AlInNSb (R3m, rhombohedral) | DFT (PBE) | near-Fermi-level density of states (DOS, window half-width ≈ 0.2 eV) 0.246 states/eV per atom
ordered Si$_{0.5}$Ge$_{0.5}$ (R$\bar{3}$m, rhombohedral), arsenic on the silicon site, 1/14 substitution | PBE+D3(BJ) | theoretical largest energy gap near the Fermi level 0.444 eV | theoretical gap between the highest occupied and lowest unoccupied levels 0.000 eV [measured: Si0.5Ge0.5 (alloy, amorphous): optical gap 1.43 eV (film, hydrogenated a-Si,Ge:H, about 50 at.% Ge, magnetron sputtered, Tauc plot)]
MoNiO$_{6}$Sr$_{2}$ (I4/m, tetragonal), neutral antisite molybdenum on the nickel sublattice, calculated in a cell of 40 atoms | r2SCAN meta-GGA | M$_{tot}$ per cell 8 μB | maximum site-projected spin moment 1.699 μB
CPTiW (11$\bar{2}$0) surface (R3m, rhombohedral), 9.4 Å thick film | r2SCAN meta-GGA | electron work function 4.24 eV
Nb2STeSe2, sheet | optB86b-vdW | electron work function 5.48 eV
hcp Ni (P6$_{3}$/mmc, hexagonal) | DFT (PBE) | near-Fermi-level density of states (DOS, window half-width ≈ 0.2 eV) 2.068 states/eV per atom | average Fermi velocity 2.070 10⁵ m/s | spin polarization near E$_{F}$ -83.64 % | maximum site-projected spin moment 0.624 μB [measured: Ni (fcc, Fm-3m): ordered moment 0.6 μB (for Ni, 0 K, neutron diffraction)]
ordered Sn$_{0.5}$Ge$_{0.5}$Se$_{1.25}$S$_{0.75}$, freestanding sheet | HSE06@PBE (remark: doubtful) | EA 5.44 eV
Ga3Al2NP4 (R3m), S substituting for P (site 3 of 4), 25% S | r2SCAN meta-GGA | theoretical gap between the highest occupied and lowest unoccupied levels 0.000 eV
Pb$_{3}$S$_{2}$Se (P$\bar{3}$m1, trigonal) | DFT (PBE) | theoretical bandgap energy 0.23 eV
ordered Hf$_{0.5}$Ti$_{0.5}$SSe (P2/m, monoclinic), freestanding sheet, 1 layer thick | PBE+D3(BJ) | electron work function 5.44 eV
HfS$_{2}$Se$_{2}$Sn, freestanding sheet | PW91 | electron work function 6.12 eV
WMoS2Se2 (Cm), sheet, 2 layers | PBE+D3(BJ) | cleaving energy 0.57 J m⁻²
Cu$_{6}$Zn (R$\bar{3}$m, rhombohedral) | PET-MAD-S 1.6 (machine-learned potential) (remark: without LO-TO splitting) | top zone-centre optical mode 248 cm-1
Pt$_{2}$S$_{2}$SnTe$_{4}$, freestanding sheet | DFT (PBEsol) | formation energy per atom -0.27 eV per atom
InPb (11$\bar{2}$0) surface (R$\bar{3}$m, rhombohedral), 7.0 Å thick film | DFT (PBE) | near-Fermi-level density of states (DOS, window half-width ≈ 0.2 eV) 0.566 states/eV per atom
sudburyite (PdSb) (P63/mmc), Pt substituting for Pd, 1 in 16 | optB86b-vdW (remark: doubtful: it includes the strain energy of another functional's geometry) | substitution energy 0.04 eV
Se$_{2}$SnZn (R3m, rhombohedral), freestanding sheet, 2 ML | PBE+D3(BJ) (remark: doubtful) | valence band maximum below the vacuum level 4.53 eV
CuNi$_{3}$Sn$_{2}$ (001) surface (Immm, orthorhombic), 6.4 Å thick film | DFT (PBE) | near-Fermi-level density of states (DOS, window half-width ≈ 0.2 eV) 0.891 states/eV per atom
Ga2NP (P3m1), neutral N-on-P antisite (site 2 of 3), 36-atom cell | DFT (PBEsol) | mean outward NN displacement Δr around the defect -0.295 Å | maximum host-atom displacement Δr$_{max}$ 0.380 Å
HfO$_{4}$Sn (Cmmm, orthorhombic), tantalum on the hafnium site, 1-in-4 doping, with -0.8% equibiaxial strain parallel to (010), a {110} plane of the underlying tetragonal lattice | SCAN | theoretical largest energy gap near the Fermi level 2.956 eV | theoretical gap between the highest occupied and lowest unoccupied levels 0.000 eV
PtS$_{4}$Zr (Imma, orthorhombic) | DFT (PBE) | harmonic mean of the directional hole effective masses 0.742 m_0 | Voigt–Reuss–Hill shear modulus 21.17 GPa | Hill Young's modulus E$_{H}$ 53.26 GPa | maximum zone-centre vibrational frequency of the computational cell 321.4 cm-1
MgO$_{6}$Zn$_{5}$ (P3m1, trigonal), neutral oxygen interstitial, pure-element reservoirs, 36-atom supercell | PBEsol+D3(BJ) (remark: doubtful: it includes the strain energy of another functional's geometry) | defect formation enthalpy ΔH$_{f}$ 1.29 eV
PbCdSSe (R3m), (11-20) surface, 8.5 Å film | DFT (PBE) | γ$_{surf}$ 0.25 J m⁻²
IrSn$_{2}$ (Fm$\bar{3}$m, cubic) | MACE-MPA-0 (machine-learned potential) | formation energy per atom -0.29 eV per atom
GeSi$_{5}$Ta$_{3}$ (001) surface (C2, monoclinic), 13.3 Å thick film | DFT (PBEsol) | near-Fermi-level density of states (DOS, window half-width ≈ 0.2 eV) 0.621 states/eV per atom
ullmannite-type NiSbSe (001) surface, 12.1 Å thick film | DFT (PBEsol) | theoretical bandgap energy 0.00 eV
ordered Pb$_{2}$Hf$_{0.5}$Zr$_{0.5}$SnO$_{6}$ (Amm2, orthorhombic) | DFT (PBEsol) | harmonic mean of the directional hole effective masses 0.616 m_0
Bi3SbSe3Te3 (Cm) | HSE06 hybrid DFT | theoretical bandgap energy 0.54 eV
ZrSn3S8 (C2/m) | SevenNet-l3i5+D3(BJ) (machine-learned potential) | Voigt–Reuss–Hill shear modulus 20.95 GPa | Hill Young's modulus E$_{H}$ 53.39 GPa | Poisson's ratio ν$_{H}$ in the Hill approximation 0.274
molybdite (MoO$_{3}$), freestanding sheet, 1 layer thick | PBE0@PBE | theoretical bandgap energy 3.93 eV [measured: bulk MoO3 (Pnma): band gap 2.9 eV (crystalline)]
Nb2AsPO10 (P-4m2) | DFT (PBE) | K$_{0}$ 80 GPa
Al$_{2}$B$_{3}$N$_{5}$ (Cm, monoclinic), tin on the aluminum site (site 1 of 2), 1/6 substitution | DFT (PBEsol) | theoretical largest energy gap near the Fermi level 2.402 eV | theoretical gap between the highest occupied and lowest unoccupied levels 0.000 eV